Simulation summary

According to r²SCAN, Na2Si2O5 in Pna21 has a ρ of 2.60 g cm⁻³, an E_compound − E_competing phases of -9 meV atom⁻¹ and a cohesive energy per atom of 5.58 eV atom⁻¹. When Na2Si2O5 (β, P21/c) is measured, the density is 2.567 g/cm³ (X-ray density, X-ray diffraction). At the r2SCAN+rVV10 level, AlAs2LiO7 in C2 shows a ρ of 4.18 g cm⁻³, an E_compound − E_competing phases of 0 meV atom⁻¹ and a cohesive energy per atom of 4.89 eV atom⁻¹. In experiments on AlAs2LiO7 (monoclinic), the density is 4.146 g/cm³ (calculated from lattice parameters, X-ray).